formula, symmetry, theory, incompressibility [GPa]
Ca3Ge2As4, P21/c, r2SCAN+rVV10, 53
DyMg3, Fm-3m, r2SCAN+rVV10, 44
Gd2NiAs2, P63/mmc, PBEsol, 99
SrCuZnF7, P21/c, r2SCAN+U, 66